Ba1 In2 N2 Sr1 (space group Imma, No. 74) | AM05 (remark: doubtful: it includes the strain energy of another functional's geometry) | excess enthalpy over a mechanical mixture of P4/nmm SrInN and P4/nmm BaInN 15.07 meV per atom